Computed values

DFT (PBEsol) run on Ir1 O3 Y4 in Cmmm finished: cell volume per atom = 16.1 Å³ per atom